Simulation summary

Calculations on mobile electrons in CsS4Sb2 (P-1) with r²SCAN + SOC yield a Seebeck coefficient at 300 K (doping 1e+21 per cm³) of -19 μV/K.
With r²SCAN+rVV10, we obtain for AuSbSr (P6_3/mmc) a quadrupole coupling size (Au) of 526 MHz and a highest NQR line (Au) of 263 MHz.